DFT-PBEsol gives tantalum on the zirconium site in Ru7Zr4Si6 (Im-3m) (1 in 8) a substitution energy E_sub of 1.15 eV.

DFT (LDA) gives the (11-20) surface plane of AlNbZrC (P-6m2) (6.3 Å film) an E_vac − EF of 3.01 eV.

DFT-PBEsol gives the (1 0 0) surface plane of IrNbSr (P4/nmm) (9.1 Å film) a γ_surf of 1.44 J/m2.

DFT (r2SCAN) predicts that BiIn2IrO8 (Cmmm) (remark: not the ground state) has a formation energy per atom of -1.28 eV atom⁻¹.

hybrid DFT (HSE06) predicts that zirconium on the scandium site (site 2 of 3) in GaSc5N6 (C2/m) (1 in 15) has a theoretical widest band gap in the vicinity of the Fermi level of 1.364 eV and a theoretical electronic gap between occupied and empty levels of 0.000 eV.

DFT (r2SCAN) predicts that Nb7Rh (R-3m) has a lattice parameter a of 9.271 angstrom and a cell length c of 11.20 angstrom.

DFT (r2SCAN) gives a neutral Ir vacancy in CrFe4Ir (F-43m) (24-atom cell) (remark: doubtful: the cells may be in different spin or electronic states, so their differences needn't come from the stated change) a near-Fermi-level density of states (DOS, window half-width ≈ 0.4 eV) of 1.002 states/eV per atom, a spin polarization ratio near the Fermi energy of 16.39 %, a net magnetic moment of the simulation cell (spin only) of 48.62 μ_B and a largest local magnetic moment (spin contribution) of 2.559 μ_B.

DFT (r2SCAN) predicts that a neutral nitrogen interstitial in NpSbSe (P4/nmm) (24-atom cell, from the pure elements) (remark: doubtful: it includes the strain energy of another functional's geometry) has an energy of formation of 0.30 eV.

DFT (r2SCAN) gives Co5Te6 (R-3) (remark: doubtful: a missing or small moment may come from starting with too little spin, or none) an elastic stiffness c33 of 135.9 GPa and an elastic stiffness c44 of 52.78 GPa.

PBEsol+SOC predicts that Mo2TlO2Cl7 (P-1) has a largest local magnetic moment (spin contribution) of 0.804 μ_B and a largest orbital moment magnitude on any atom of 0.030 μ_B.

PBEsol+DMFT gives a neutral Ni-on-Pd antisite in Pd2NiZn (Fm-3m) (32-atom cell) a highest long-lived on-site d-electron moment in the paramagnetic (PM) phase of 0.832 μ_B and a highest instantaneous on-site magnetic moment of the d electrons of 1.025 μ_B.

DFT (r2SCAN) predicts that Zn4CuAu2 (R-3m) has a near-Fermi-level density of states (DOS, window half-width ≈ 0.2 eV) of 0.260 states/eV per atom.

r2SCAN+SOC predicts that a neutral silver-on-gold antisite in AgAuPd6 (P4/mmm) (32-atom cell) has a near-Fermi-level density of states (DOS, window half-width ≈ 0.4 eV) of 1.053 states/eV per atom.

MACE-MPA-0 (machine-learned potential) predicts that P substituting for O (4-fold site) in Ba4Ta2O9 (P63/m) (1 in 18) has a substitution energy E_sub of 4.79 eV.

DFT-PBEsol predicts that Y2Cu2Ga (C2/c) has a formation energy per atom of -0.41 eV atom⁻¹.

DFT-PBEsol predicts that Zn5Pd6Y (Cmmm) (remark: without LO-TO splitting) has a highest Γ-point phonon frequency of 213 1/cm.